Simulation summary

According to r2SCAN, monoclinic magnesium metavanadate (#15) has a magnitude of the V quadrupole coupling constant of 4.86 MHz and a highest ν_NQR(V) of 1.03 MHz.

At the r2SCAN level, CrMnFe14 (Cmmm) shows a magnitude of the Mn quadrupole coupling constant of 29.8 MHz and a highest ν_NQR(Mn) of 8.38 MHz.

At the r2SCAN+rVV10 level, Zr2TiTe4 (C2/m) shows a magnitude of the Ti quadrupole coupling constant of 16.9 MHz and a highest ν_NQR(Ti) of 3.58 MHz.

According to r2SCAN, tetragonal Ti₈PdSi₂Bi₄ (#121) has a magnitude of the Bi quadrupole coupling constant of 155 MHz and a highest ν_NQR(Bi) of 24.1 MHz.

At the r2SCAN+U level, tetragonal CoSr₂O₂Cl₂ (#139) shows a magnitude of the Co quadrupole coupling constant of 86.0 MHz, a highest ν_NQR(Co) of 18.4 MHz, a main component Vzz of the EFG tensor at O of 5.31 ×10²¹ V/m², an EFG asymmetry (O) of 0.10, a magnitude of the O quadrupole coupling constant of 3.29 MHz and a highest ν_NQR(O) of 0.985 MHz.

According to r2SCAN+rVV10, triclinic C₁₄H₁₈N₂OS (#2) has a magnitude of the S quadrupole coupling constant of 34.2 MHz and a highest ν_NQR(S) of 18.7 MHz.

According to r2SCAN, Ca2Pd2Cu4P5 (I4/mmm) has a magnitude of the Cu quadrupole coupling constant of 6.16 MHz and a highest ν_NQR(Cu) of 3.12 MHz.

At the r2SCAN+rVV10 level, CsRbTl2Te2 (P-3m1) shows a magnitude of the Rb quadrupole coupling constant of 14.6 MHz, a highest ν_NQR(Rb) of 7.30 MHz, a main component Vzz of the EFG tensor at Tl of 2.47 ×10²¹ V/m², an EFG asymmetry (Tl) of 0.00, a main component Vzz of the EFG tensor at Te of -1.81 ×10²¹ V/m² and an EFG asymmetry (Te) of 0.00.

At the r2SCAN level, Li2GeF6 (P42/mnm) shows a magnitude of the Ge quadrupole coupling constant of 6.77 MHz and a highest ν_NQR(Ge) of 1.13 MHz.

At the r2SCAN+rVV10 level, orthorhombic SbOF₃ (#74) shows a magnitude of the O quadrupole coupling constant of 8.97 MHz and a highest ν_NQR(O) of 2.44 MHz.

At the r2SCAN level, trigonal GaBiAsO₆ (#163) shows a magnitude of the Ga quadrupole coupling constant of 12.9 MHz, a highest ν_NQR(Ga) of 6.47 MHz, a main component Vzz of the EFG tensor at As of 1.76 ×10²¹ V/m², an EFG asymmetry (As) of 0.00, a magnitude of the As quadrupole coupling constant of 13.2 MHz and a highest ν_NQR(As) of 6.61 MHz.

According to r2SCAN, monoclinic Na₂C₃O₂ (#15) has a magnitude of the O quadrupole coupling constant of 8.11 MHz and a highest ν_NQR(O) of 2.30 MHz.

At the r2SCAN level, rhombohedral In₈Pd₆Sc (#148) shows a magnitude of the Pd quadrupole coupling constant of 59.6 MHz and a highest ν_NQR(Pd) of 17.3 MHz.

According to r2SCAN, LaIrZn2 (Cmcm) has a magnitude of the Zn quadrupole coupling constant of 9.90 MHz and a highest ν_NQR(Zn) of 2.93 MHz.

According to r2SCAN+rVV10, tetragonal InAuMg₂Se₄ (#121) has a magnitude of the In quadrupole coupling constant of 30.7 MHz, a highest ν_NQR(In) of 5.11 MHz, a main component Vzz of the EFG tensor at Se of 14.8 ×10²¹ V/m² and an EFG asymmetry (Se) of 0.57.

At the r2SCAN level, tetragonal vanadium oxytrifluoride (#76) shows a magnitude of the O quadrupole coupling constant of 1.38 MHz and a highest ν_NQR(O) of 0.374 MHz.